DFT results

According to r²SCAN, Y₆GeSe₂S₃ in C2/m, No. 12 has an average Bader volume of Y of 15.7 Å3, an average Bader volume of Ge of 33.2 Å3, an average Bader volume of Se of 31.2 Å3 and an average Bader volume of S of 28.0 Å3.
According to r²SCAN+U, Mn2Fe3V(PO4)6 in R3 has an average Bader volume of Mn of 11.4 Å3, an average Bader volume of Fe of 7.5 Å3, an average Bader volume of V of 6.3 Å3, an average Bader volume of P of 2.8 Å3 and an average Bader volume of O of 15.3 Å3.
At the r²SCAN level, Pt₂Pd₆Cr in P1̄, No. 2 shows an average Bader volume of Cr of 10.2 Å3, an average Bader volume of Pd of 14.9 Å3 and an average Bader volume of Pt of 17.0 Å3.
According to r²SCAN+rVV10, V₄SiTe₄ in Pbam, No. 55 has an average Bader volume of V of 10.9 Å3, an average Bader volume of Si of 14.6 Å3 and an average Bader volume of Te of 37.6 Å3.
According to r²SCAN, Ti12NbSn3 in Pmmm has an average Bader volume of Ti of 14.5 Å3, an average Bader volume of Nb of 27.2 Å3 and an average Bader volume of Sn of 28.8 Å3.
At the r²SCAN level, Ga₂Ru₃Y₅ in I2₁3, No. 199 shows an average Bader volume of Y of 17.2 Å3, an average Bader volume of Ru of 30.3 Å3 and an average Bader volume of Ga of 21.6 Å3.
At the r²SCAN+rVV10 level, Ag₂BaSiTe₃Se in P1, No. 1 shows an average Bader volume of Ag of 23.3 Å3, an average Bader volume of Ba of 28.4 Å3, an average Bader volume of Si of 13.5 Å3, an average Bader volume of Te of 39.3 Å3 and an average Bader volume of Se of 33.6 Å3.
According to r²SCAN, RuMnHf₂ in P4/mmm, No. 123 has an average Bader volume of Hf of 14.5 Å3, an average Bader volume of Mn of 18.0 Å3 and an average Bader volume of Ru of 21.3 Å3.
According to r²SCAN, PtAu2Sn6 in P-31m has an average Bader volume of Pt of 27.4 Å3, an average Bader volume of Au of 26.0 Å3 and an average Bader volume of Sn of 24.6 Å3.
According to r²SCAN, Zn₂PdZr₂ in C2/m, No. 12 has an average Bader volume of Zr of 16.4 Å3, an average Bader volume of Pd of 21.6 Å3 and an average Bader volume of Zn of 17.1 Å3.
According to r²SCAN, Sc2Ni2Zn in Immm has an average Bader volume of Sc of 11.5 Å3, an average Bader volume of Ni of 18.9 Å3 and an average Bader volume of Zn of 17.6 Å3.
According to r²SCAN, Ir₆WSc in P4/mmm, No. 123 has an average Bader volume of Sc of 8.7 Å3, an average Bader volume of W of 11.9 Å3 and an average Bader volume of Ir of 16.2 Å3.
At the r²SCAN+rVV10 level, ZnKAs in P6̄m2, No. 187 shows an average Bader volume of K of 21.9 Å3, an average Bader volume of Zn of 20.2 Å3 and an average Bader volume of As of 35.4 Å3.
At the r²SCAN level, Cu₄PdSr₂Si₃ in P4̄m2, No. 115 shows an average Bader volume of Sr of 17.2 Å3, an average Bader volume of Pd of 20.0 Å3, an average Bader volume of Cu of 15.5 Å3 and an average Bader volume of Si of 19.5 Å3.
According to r²SCAN, Mn₄ScP₂ in P4₂/mnm, No. 136 has an average Bader volume of Sc of 10.9 Å3, an average Bader volume of Mn of 11.7 Å3 and an average Bader volume of P of 18.5 Å3.
At the r²SCAN+rVV10 level, C2H6Cl3O2Ta in P-1 shows an average Bader volume of Ta of 10.2 Å3, an average Bader volume of H of 6.2 Å3, an average Bader volume of C of 9.2 Å3, an average Bader volume of O of 13.0 Å3 and an average Bader volume of Cl of 30.5 Å3.